formula	space group	system	theory	share of the density of states projected onto magnetic ions at the poorer gap edge in dynamical mean-field theory (0 if there is no gap or a wide band sets it) [%]
tetragonal MgNiO2	No. 123	double counting: following, kelvin: 600	PBEsol+DMFT at 600 K	50